We ran r²SCAN+rVV10 on Eu-doped monoclinic HfO2 (P21/c) with Eu on 12.5% of cation sites and charge-compensating vacancies on 3.12% of O sites (σ = 0, single SQS configuration, Hf28Eu4O62) (remark: not checked against measurements) and found that its shortest pseudocubic lattice parameter is 5.151 angstrom, its pseudocubic lattice parameter bpc, with apc ≤ bpc ≤ cpc is 5.213 angstrom and its pseudocubic long-axis length is 5.305 angstrom.

When a C atom (in a molecule with no bond to the surface; bonded to 2 H, O and C) of intact adsorbed SiMe3(OEt) on hydroxylated α-cristobalite SiO2(101) (single silanols, 4.9 OH/nm²) (0.61 nm⁻² coverage) is calculated with r²SCAN+rVV10, the length of the shortest carbon–hydrogen bond is 1.09 angstrom, the longest C–H bond is 1.10 angstrom, the C–O bond length is 1.44 angstrom, the d_C-C is 1.51 angstrom and the Δz above the uppermost heavy atom of the adsorbate-free surface is 1.8 angstrom.

When the reaction Cu(iPr-amd)* → Cu* + iPr-amd* on Al-terminated θ-CuAl2(001) (iPr-amd: N,N'-diisopropylacetamidinate) is calculated with r²SCAN+rVV10//rev-vdW-DF2 (remark: this method puts whole depositions too far uphill; the surface itself rearranges), the surface reaction energy ΔE, each adsorbate in its own cell is -0.16 eV.

When the band of the rock of CH3 bonded to Si (the highest in wavenumber of 4 such; 2 modes per cell) at the reacting site after the step N-H* + SiMe3(NMe2) → N-SiMe2(NMe2)* + CH4 on β-Si3N4(0001) surface terminated with 6.0 NH2 and 6.0 NH per nm² (computational cell 1.5 nm² in area) is calculated with DFT (PBEsol) (remark: such values missed their lab check in r2SCAN+rVV10; the product may have lower forms), the intensity-weighted band center in the harmonic approximation is 819 cm^-1.

We ran ωB97X-D3(BJ) on gaseous CF2=CH (name: 2,2-difluorovinyl radical) and found that its separation between the carbon atoms is 1.301 angstrom, its C-H bond distance is 1.073 angstrom and its C-F bond distance is 1.328 angstrom.

When the band of the Si-H stretch of SiH bonded to Ge and two Si (one mode per cell) at the reacting site after the step SiH2Cl2(g) → SiHCl2* + H* (at the two atoms of one dimer (bare Si and bare Ge)) on bare Si(001) slab with the (2×1) reconstruction (computational cell 2.4 nm² in area) is calculated with DFT (PBEsol) (remark: the product may have lower forms), the vibrational frequency in the harmonic approximation is 2096 cm^-1.

We ran CCSD(T)//PBE0-D3(BJ) on the gas-phase reaction RuCl3 → RuCl2 + Cl (remark: not checked against measurements; spin-orbit coupling is treated only roughly; the program warned about an electronic state) and found that its BDE at 298 K is 209.8 kJ/mol.

We ran r2SCAN meta-GGA on a Zn atom (bonded to 5 O; 2.42 Å from the defect) at an O vacancy (charge +2; the missing O was bonded to 1 In and 3 Zn; nearest metals Zn at 2.0 Å, In at 2.2 Å, Zn at 2.4 Å, Zn at 2.7 Å and Zn at 3.3 Å) in InGaZnO4 (amorphous) (remark: such values missed their lab check; a learned potential made the glass; includes a lasting rearrangement of the glass) and found that its zinc-67 quadrupolar coupling C_Q is -22.6 MHz and its electric field gradient asymmetry parameter is 0.45.

We ran ωB97M-V//PBE0-D3(BJ) on gaseous CoCp(CO)(CNMe) (CNMe: methyl isocyanide) and found that its ground-state 2S+1 is 1.

We ran PBE0-D3(BJ)//ωB97X-D3(BJ) on the gas-phase dissociative ionization e⁻ + W(tBu)F5 → WF5 + tBu⁺ + 2 e⁻ (remark: not checked against measurements) and found that its thermochemical onset at 0 K is 8.40 eV.

When hexagonal Ir6Sn5B2 (P-62m, No. 189) (r2SCAN lattice parameters and atomic positions) is calculated with HSE06 + Boltzmann transport with a constant mean free path (remark: the same calculation in r2SCAN missed its lab check), the ordinary Hall coefficient R0 at 295 K in a weak field parallel to a (negative for electron-like carriers) is 2.71 ×10⁻¹⁰ m³/C, the ordinary weak-field Hall coefficient at 295 K with the field along the c axis (negative for electron-like carriers) is 0.431 ×10⁻¹⁰ m³/C and the ordinary ⟨RH⟩ (295 K, B → 0, orientation average) is 1.95 ×10⁻¹⁰ m³/C.

When the gas-phase reaction Ru(cyclo[CHCHCHCHN])(EtCp) + SiH(NH2)3 → RuH(cyclo[CHCHCHCHN]) + Si(NH2)3(cyclo[C(CH2CH3)CHCHCHCH]) (second reactant: a molecular model of a hydride on nitride; surface modeled: silicon nitride) is calculated with transition-state theory with Eckart tunneling on ωB97M-V//ωB97X-D3(BJ) (remark: not checked against measurements; in ωB97M-V at 300 °C it's limited by the products' separation, so only an upper bound; another of the model's groups binds in the highest saddle, which may lie too low), the log10 rate constant (cm3 molecule-1 s-1, 100 °C, high-P limit) is -56.6, the log10 rate constant (cm3 molecule-1 s-1, 200 °C, high-P limit) is -46.4, the log10 rate constant (cm3 molecule-1 s-1, 300 °C, high-P limit) is -39.7 and the log10 rate constant (cm3 molecule-1 s-1, 400 °C, high-P limit) is -34.9.

When gaseous Au(NH3) (name: amminegold) is calculated with ωB97M-V without VV10//ωB97X-D3(BJ), the dipole moment is 4.74 D.

When the band of the O-H stretch of OH bonded to two Al (5 modes per cell) at the reacting site after the step O-H* + HfI4 → O-HfI3* + HI on hydroxylated α-Al2O3(0001) surface with 15.3 bridging OH groups per nm² (computational cell 1.4 nm² in area) is calculated with DFT (PBEsol) (remark: such values missed their lab check in r2SCAN+rVV10; the product may have lower forms), the intensity-weighted band center in the harmonic approximation is 3607 cm^-1.

We ran a collision-limit estimate on ωB97M-V//PBE0-D3(BJ) on the gas-phase reaction IrBr3 → IrBr2 + Br (remark: not checked against measurements; a ground state's spin is unsure; spin-orbit coupling is treated only roughly) and found that its upper-bound log10 k(p→∞) at 200 °C, with k in s⁻¹ is -4.3, its upper-bound log10 k(p→∞) at 300 °C, with k in s⁻¹ is -0.9 and its upper-bound log10 k(p→∞) at 400 °C, with k in s⁻¹ is 1.4.

When the band of the bend of GeH bonded to three Si (2 modes per cell) on Si0.5Ge0.5(100)-(2×1), with one H on each dimer atom (1.2 nm² cell) is calculated with DFT (PBEsol) (remark: not checked against measurements; one random arrangement of the alloy; rough, from few k-points), the sum of the two in-plane components of the infrared intensity per cell is 350 km/mol.

We ran r²SCAN + harmonic transition-state theory on a threefold-coordinated Ga atom with one dangling bond and three N neighbours, near the interface between SiO2 and the polar faces of GaN (0.7 Å into the GaN from interface 1, the Ga face, (0001), of GaN against SiO2, total charge 0, reaction: Ga• + H2O → Ga-OH + H) (remark: one path at one site in one model; the released atom ends up bonded, not free; more than one step, with one saddle converged; only H's modes are counted, with one too many at the saddle; no tunnelling; not checked against measurements) and found that its forward H/D kinetic isotope effect at 125 °C is 3.2 and its forward H/D kinetic isotope effect at 400 °C is 1.7.

We ran r²SCAN+rVV10 on wurtzite ZnO doped with 66.7% Mg on the cation sites ((0001) film, +1% biaxial strain, one Mg32Zn16O48 SQS) (remark: not checked against measurements) and found that its longitudinal bulk acoustic wave velocity along the c axis, open circuit is 7.04 km/s.

When the hydrogenation of hfac* by CH3OH* to hfacH* and CH3O* on Ru(0001) (Hhfac: hexafluoroacetylacetone (enol), hfac: hexafluoroacetylacetonate) is calculated with harmonic transition-state theory on optB88-vdW//rev-vdW-DF2 (remark: the same calculation in rev-vdW-DF2 missed its lab check on barriers), the 300 °C reverse rate constant per site at unit coverages, log10(k/s⁻¹) is 11.1.

We ran r²SCAN ΔSCF on an O atom (neighbours Ga at 1.79 Å (which has 4 O), Zn at 2.02 Å (4 O), In at 2.14 Å (5 O); H at 2.22 Å; 2.22 Å from the defect) at interstitial H (charge -1; as H on metal; nearest metals Ga at 1.5 Å, Zn at 1.7 Å, Ga at 2.9 Å, Ga at 3.3 Å and Ga at 3.4 Å) in amorphous 1:4:1 indium-gallium-zinc oxide (remark: not checked against measurements; a learned potential made the glass; usually not the lowest form at this charge; without the cell's charged background, about 0.2 eV higher per unit of positive charge) and found that its O 1s core-level binding energy shift relative to the O average in the defect-free film is -0.82 eV.

When the Va_La defect in hexagonal La2O3 (P-3m1, No. 164) (charge -2, spin 1/2, about Cs symmetry, nucleus: La with 7 O at 2.31 to 2.79 Å, 2.73 Å from the atom with the most spin, mean of 2 alike) is calculated with HSE06 hybrid DFT (remark: this charge is never the stable one; the state is in doubt), the net unpaired spin inside the atomic Voronoi polyhedron is 0.000 electrons, the atomic p spin population ρp (PAW sphere) is 0.002 electrons and the d-orbital spin population in the atom's PAW sphere is -0.002 electrons.

When a Ga atom (bonded to 4 O at 1.80 to 1.90 Å) in amorphous 4:1:1 indium-gallium-zinc oxide (quenched sample no. 4, free of defects) is calculated with r²SCAN with semicore states (remark: such values missed their lab check; a learned potential made the glass), the ⁷¹Ga quadrupolar coupling constant C_Q is -20.5 MHz.

When the As_Ga defect in 3C-GaP (charge state +2, free-carrier scattering neglected, defect concentration 1 × 10²⁰ cm⁻³) is calculated with PBEsol (partly with r²SCAN force constants) + T-matrix and Boltzmann transport (remark: the same calculation in r2SCAN missed its lab check on dopants that give free carriers), the mean rate of pure mass-difference scattering of phonons by defects at 0.5 THz is 6.2e-05 ns⁻¹, the mean rate of pure mass-difference scattering of phonons by defects at 1 THz is 0.0012 ns⁻¹, the mean rate of pure mass-difference scattering of phonons by defects at 1.5 THz is 0.0082 ns⁻¹, the mean rate of pure mass-difference scattering of phonons by defects at 2 THz is 0.049 ns⁻¹ and the mean rate of pure mass-difference scattering of phonons by defects at 3 THz is 0.65 ns⁻¹.

When Si_Al at the ISF on the (111) plane in cubic AlSb (F-43m, No. 216) (charge state +1, relative to its bulk site on the lower-energy side of the polar fault) is calculated with HSE06 on r²SCAN geometries (VASP) (remark: not checked against measurements; uncertain by about 0.005 eV from the potential step across the fault), the site energy at 0.5 Å from the fault center toward the cation face (hexagonal stacking) is 0.011 eV, the relative defect energy ΔE at a hexagonal (h) site 3.1 Å from the fault mid-plane towards the anion-polar face is 0.016 eV and the E_seg (cubic stacking, 4.0 Å from the fault midplane toward the cation face) is 0.000 eV.

We ran DFT (PBEsol) on randomly distributed Si vacancies in orthorhombic Ni2Si (Pnma, No. 62) (concentration 19% on the silicon sublattice, 6.2 per 100 sites overall) and found that its rms displacement u_rms of atoms from their lattice sites is 0.10 angstrom and its largest principal strain against the perfect crystal at equal volume (in any cell, uncertain by up to 2 points) is 0.9 %.

We ran r2SCAN meta-GGA on an O atom (bonded to 3 In and 1 Zn; 3.23 Å from the defect) at interstitial H (charge +1; as a hydroxyl; nearest metals Zn at 2.3 Å, In at 2.6 Å, In at 2.6 Å, Zn at 2.6 Å and In at 2.9 Å) in amorphous In-Zn oxide (In:Zn = 2:1) (remark: such values missed their lab check; a learned potential made the glass) and found that its electric quadrupole coupling constant C_Q of the O-17 nucleus is -1.37 MHz and its electric field gradient asymmetry parameter is 0.56.

When gaseous WF4Cl⁻ (triplet, anion of: chlorotetrafluorotungsten) is calculated with PBE0-D3(BJ)//ωB97X-D3(BJ) (remark: the singlet is spin-contaminated, so the true gap is probably about twice this), the Eel(S = 0) − Eel(S = 1) is 0.40 eV.

We ran binary-encounter-Bethe (BEB) theory on Hartree-Fock orbitals with an ωB97M-V threshold on gaseous OsH (name: osmium monohydride) (remark: not checked against measurements; Hartree-Fock's electronic state may differ from DFT's) and found that its total electron ionization cross section at 70 eV is 6.53 Å², its total electron ionization cross section at 100 eV is 6.20 Å², its total electron ionization cross section at 200 eV is 4.83 Å², its total electron ionization cross section at 500 eV is 2.83 Å² and its total electron ionization cross section at 1000 eV is 1.72 Å².

When an In atom (neighbours O at 2.05, 2.09, 2.11, 2.18 and 2.23 Å; nearest metal In at 3.26 Å; 2.74 Å from the defect) at an O vacancy (charge +1; the missing O was bonded to 3 In and 1 Zn; nearest metals In at 1.7 Å, Zn at 2.4 Å, In at 2.7 Å, In at 2.9 Å and In at 2.9 Å) in a-InZnO (In:Zn = 5:1) is calculated with r2SCAN meta-GGA (remark: not checked against measurements; a learned potential made the glass; it may ionize in a larger cell; this method's Ga and In couplings were 30 to 70% too small in two measured radicals; the isotropic part lacks core polarization; this form is never the stable one in HSE06), the A_iso(¹¹⁵In) is 275 MHz, the ¹¹⁵In A-tensor principal value (smallest by absolute value) is 266 MHz, the A_mid(¹¹⁵In) (hyperfine principal value of intermediate magnitude) is 267 MHz and the principal value of A(¹¹⁵In) with the largest magnitude is 292 MHz.

We ran RPBE-D3//r²SCAN+rVV10 on NH2 on fluorinated m-ZrO2(-111), surface F density 18.0 × 10¹⁴ cm⁻² (undissociated, 0.75 molecules/nm²) (remark: not checked against measurements; the surface is metastable, as it has a lower form) and found that its adsorption energy (negative if bound) is -0.75 eV.

When the Sr–Ir pair (neutral atoms, isolated) (lowest state found, referenced to the free atoms) is calculated with scalar-relativistic ωB97M-V (remark: not checked against measurements; lacks spin-orbit coupling, which matters here), the E_int at R = 1.1 Å is 142.3 eV, the E_int at R = 1.2 Å is 88.08 eV, the E_int at R = 1.3 Å is 54.21 eV, the E_int at R = 1.4 Å is 32.78 eV, the E_int at R = 1.5 Å is 19.19 eV and the E_int at R = 1.6 Å is 10.67 eV.

We ran r²SCAN+rVV10 on the 8-formula-unit SrTiO3 perovskite supercell with 4 Ca substituted for Sr (one quasi-random cell, (001) film at -3% biaxial strain, space group P42mc) (remark: not checked against measurements; for one orientation of the dopants) and found that its effective coordination number of Ca is 8.3, its greatest distance of any Ca atom from its ideal site is 0.65 angstrom, its avg. bond distance for Ti is 1.896 angstrom, its length of the shortest bond to any titanium atom is 1.803 angstrom, its effective coordination number of Ti is 5.1 and its greatest distance of any Ti atom from its ideal site is 0.28 angstrom.